First-principles data

Compound  Theory  Remark  log10 of the desorption rate constant in s⁻¹ at 200 °C  log10 of the desorption rate constant in s⁻¹ at 300 °C  log10 of the desorption rate constant in s⁻¹ at 400 °C
IrF4/Ir(211)  detailed balance with unit sticking on rev-vdW-DF2  this method missed its lab check on binding energies; some starts fell apart, so it may be short-lived  -17.3  -11.4  -7.3
HN(CH3)2 adsorbed on Al-terminated γ-TiAl(110)  detailed balance with unit sticking on RPBE//rev-vdW-DF2  the same calculation in rev-vdW-DF2 missed its lab check on binding energies  11.9  12.7  13.3
CH4/W(110)  detailed balance with unit sticking on r2SCAN+rVV10//rev-vdW-DF2  the same calculation in rev-vdW-DF2 missed its lab check on binding energies  11.0  11.0  11.1
cyclo[C(CH2CH3)CH2CH2CH2CH] adsorbed on Ru(0001)  detailed balance with unit sticking on r2SCAN+rVV10//rev-vdW-DF2  the same calculation in rev-vdW-DF2 missed its lab check on binding energies  -3.1  0.6  3.2
CH2NH/Mo(110)  detailed balance with unit sticking on r2SCAN+rVV10//rev-vdW-DF2  the same calculation in rev-vdW-DF2 missed its lab check on binding energies  -13.2  -7.9  -4.1
c-CH2CH2CH2CHCH on CoAl(110) with mixed Al/Co termination  detailed balance with unit sticking on r2SCAN+rVV10//rev-vdW-DF2  the same calculation in rev-vdW-DF2 missed its lab check on binding energies; the slab's lower magnetic state isn't used  0.6  3.6  5.7
CH3C(CH2)NC(CH3)NCCH2 adsorbate on Ni-terminated δ-Ni2Si(100) (lattice axes b < a < c)  detailed balance with unit sticking on RPBE//rev-vdW-DF2  the same calculation in rev-vdW-DF2 missed its lab check on binding energies  6.9  9.4  11.2
SiF3N(CH3)2* on tetragonal MoSi2(110) (Mo/Si termination)  detailed balance with unit sticking on rev-vdW-DF2  this method missed its lab check on binding energies  11.2  12.3  13.1
SiH(CH3)3/Cu(111)  detailed balance with unit sticking on rev-vdW-DF2  this method missed its lab check on binding energies  10.0  10.9  11.4
MoH2Cp2 adsorbed on Mo/N-terminated β-Mo2N(001)  detailed balance with unit sticking on RPBE//rev-vdW-DF2  the same calculation in rev-vdW-DF2 missed its lab check on binding energies  3.7  6.3  8.0
adsorbed NH3 on Si/Ti-terminated Ti5Si3(0001)  detailed balance with unit sticking on RPBE//rev-vdW-DF2  the same calculation in rev-vdW-DF2 missed its lab check on binding energies; the program warned about an electronic state  7.8  9.1  10.0
atomic I adsorbed on Si-terminated TaSi2(10-12)  detailed balance with unit sticking on rev-vdW-DF2  this method missed its lab check on binding energies; the surface itself rearranges  -14.9  -9.8  -6.2